Calculations on FeVSe3 [P21] with r²SCAN+rVV10 yield an average electron effective mass of 6.30 m_0.
Calculations on SbTe [P-3m1] with r²SCAN + spin-orbit coupling (remark: The undoped crystal's own electrons and holes change the coefficient by 10 μV/K or more up to 10¹⁹ per cm³ at 300 K, up to 10²⁰ at 600 K and up to 10²⁰ at 900 K, and the second set's often at heavier doping and lower temperature too. Those values hang on the overlap, and on giving electrons and holes the same relaxation time. r2SCAN can close a real gap. HSE06 gives these bands no gap) yield a Seebeck coefficient along a at zero doping and T = 900 K of 7 μV K⁻¹, a c-axis Seebeck coefficient αc (undoped, T = 300 K) of 135 μV K⁻¹ and a c-axis Seebeck coefficient αc (undoped, T = 600 K) of 117 μV K⁻¹.
Calculations on the 193Ir Mössbauer effect in YCrIrO6 [P-31c] with DFT-r2SCAN yield a quadrupole splitting (QS) at the Ir site of 0.93 mm/s, a Vzz(Ir) of 6.04 ×10²¹ V/m² and an EFG asymmetry (Ir) of 0.00.
Calculations on TiTaMnCo [P4mm] with r²SCAN + spin-orbit coupling yield a magnetic anisotropy constant K of -0.48 MJ/m³ and a magnetic anisotropy ΔE of -0.16 meV per magnetic atom.
With r²SCAN + spin-orbit coupling, we obtain for NiRhCu3 [Cc] a mL(Ni) with the spin axis along [−0.78 0 1] of 0.047 μ_B, a mL(Rh) with the spin axis along [−0.78 0 1] of 0.027 μ_B and an orbital moment μL of Rh for b-axis magnetisation of 0.027 μ_B.
With DFT-r2SCAN, we obtain for Rb6CrF12 [P-1] a magnetic moment per atom of 0.0 μB per atom.
Calculations on Y6Pt2AsSe3 [C2/m] with DFT-r2SCAN yield a resistivity–mean free path product along the worst axis of 125 ×10⁻¹⁶ Ω m².
Calculations on double perovskite Sr2CoNbO6 [Fm-3m] (for T = 600 K) with r²SCAN+U yield a four-phonon scattering as a percentage of all scattering of heat-carrying phonons of 26 and a percentage contribution of tunneling to thermal conductivity of 18.